First-principles data

Compound & Symmetry & System & Functional & Ionization potential [eV] \\
\hline
O3-nickel(IV) oxide & - & ultrathin sheet, 2 layers & r2SCAN+D3(BJ) & 8.57 \\
Ca$_{2}$Ta$_{2}$O$_{7}$ (calcium pyrotantalate) & #12 & (110)-oriented surface, 5.4 Å film & HSE06 & 7.83 \\
Ga$_{2}$AlSb$_{3}$ & #36 & (100)-oriented surface, 6.5 Å film & HSE06 & 5.37 \\
KO$_{3}$I & #11 & (010)-oriented surface, 9.6 Å film & SCAN & 6.71 \\